r²SCAN predicts that intermetallic LiHfPtGa (F-43m) has a crystallographic density D_x of 12.17 g cm⁻³ and a cohesive energy of the solid of 5.02 eV atom⁻¹.
r2SCAN+rVV10 gives the iridium molybdenum oxide Ir2MoO7 (P21/c) a crystallographic density D_x of 8.60 g cm⁻³, a decomposition energy (negative if stable) of 61 meV atom⁻¹, a cohesive energy of the solid of 5.48 eV atom⁻¹ and a N(E_F) of 0.27 per eV per atom.
r2SCAN+rVV10 predicts that CrRhS3 (P21/m) has a crystallographic density D_x of 4.90 g cm⁻³ and a cohesive energy of the solid of 4.58 eV atom⁻¹.
r2SCAN+rVV10 gives the magnesium silver arsenide MgAgAs (Pnma) a crystallographic density D_x of 6.11 g cm⁻³, a decomposition energy (negative if stable) of 95 meV atom⁻¹, a cohesive energy of the solid of 3.03 eV atom⁻¹ and a N(E_F) of 0.01 per eV per atom.
r²SCAN gives LiMgH3 (C2/m) a crystallographic density D_x of 1.12 g cm⁻³, a decomposition energy (negative if stable) of 34 meV atom⁻¹ and a cohesive energy of the solid of 2.37 eV atom⁻¹.
r²SCAN gives the zinc scandium oxide Zn2Sc2O5 (C2/c) a crystallographic density D_x of 4.54 g cm⁻³, a decomposition energy (negative if stable) of 74 meV atom⁻¹ and a cohesive energy of the solid of 5.60 eV atom⁻¹.
r2SCAN+rVV10 predicts that Y2ZrGeSe6 (C2/m) has a crystallographic density D_x of 5.07 g cm⁻³, a decomposition energy (negative if stable) of 62 meV atom⁻¹ and a cohesive energy of the solid of 5.05 eV atom⁻¹.
r²SCAN predicts that the barium calcium beryllium phosphide BaCaBe4P4 (Cmmm) has a crystallographic density D_x of 3.30 g cm⁻³, a decomposition energy (negative if stable) of 52 meV atom⁻¹ and a cohesive energy of the solid of 4.09 eV atom⁻¹.
r2SCAN+rVV10 predicts that thallium gallium diselenide (I4/mcm) has a crystallographic density D_x of 6.94 g cm⁻³, a decomposition energy (negative if stable) of -81 meV atom⁻¹ and a cohesive energy of the solid of 3.37 eV atom⁻¹. Experiment gives it a density of 6.72 g/cm³ (TlSe type, high-pressure form II, directly measured density).
r²SCAN gives the lanthanum platinum oxide La2PtO5 (P-1) a crystallographic density D_x of 7.53 g cm⁻³, a decomposition energy (negative if stable) of 83 meV atom⁻¹ and a cohesive energy of the solid of 6.01 eV atom⁻¹.
r2SCAN+rVV10 gives the magnesium indium telluride Mg3In2Te6 (C2) a crystallographic density D_x of 4.66 g cm⁻³, a decomposition energy (negative if stable) of 17 meV atom⁻¹ and a cohesive energy of the solid of 3.09 eV atom⁻¹.
r²SCAN gives silver orthovanadate (P213) a crystallographic density D_x of 6.48 g cm⁻³, a decomposition energy (negative if stable) of 109 meV atom⁻¹ and a cohesive energy of the solid of 4.24 eV atom⁻¹.
r²SCAN gives CaFe2O4-type strontium yttrium oxide a crystallographic density D_x of 5.35 g cm⁻³, a decomposition energy (negative if stable) of -11 meV atom⁻¹ and a cohesive energy of the solid of 6.68 eV atom⁻¹. In the lab, SrY2O4 (Pnma) shows a density of 5.28 g/cm³ (polycrystal, 298 K, 98.8% dense, geometric measurement).
r2SCAN+rVV10 predicts that the vanadium nickel phosphide VNi3P3 (C2/c) has a crystallographic density D_x of 6.33 g cm⁻³, a decomposition energy (negative if stable) of 61 meV atom⁻¹, a cohesive energy of the solid of 4.92 eV atom⁻¹ and a N(E_F) of 0.41 per eV per atom.
r²SCAN gives the lithium ruthenium boride Li2Ru2B3 (I4/mmm) a crystallographic density D_x of 4.65 g cm⁻³, a cohesive energy of the solid of 4.81 eV atom⁻¹ and a N(E_F) of 0.23 per eV per atom.
r²SCAN gives PdGeO4 (P2/m) a crystallographic density D_x of 6.75 g cm⁻³ and a cohesive energy of the solid of 4.29 eV atom⁻¹.